First-principles data

a 2-atom Sn cluster on Si(111), with one H on each top Si atom, lowest form found, unreacted with the surface; r2SCAN+rVV10 (remark: this method missed its lab check; rests on an intact structure that is metastable against reacting with the surface); −E_form per atom of the adsorbed cluster, relative to isolated adatoms (positive = stable) 0.78 eV; single-atom removal energy, referenced to an isolated adatom on the surface 1.57 eV; per-atom atomization energy of the supported cluster, to free atoms and the bare surface 1.58 eV